First-principles data

Within DFT-PBEsol, wurtzite beryllium monoxide (at 12 GPa) is found to have an orientationally averaged effective hole mass (harmonic average) of 1.029 m_e, a G_H of 162.8 GPa, a polycrystalline Young's modulus (Hill) of 404.4 GPa, a C11 of 492.0 GPa and a C12 of 166.4 GPa. Experiment gives BeO (P63mc) at ambient pressure a shear modulus of 161.8 GPa (polycrystal, 298 K) and a Young's modulus of 380 GPa (ceramic, 298 K). Experiment gives BeO (bromellite, P63mc) at ambient pressure a C11 of 461 GPa and a C12 of 126.5 GPa (single crystal).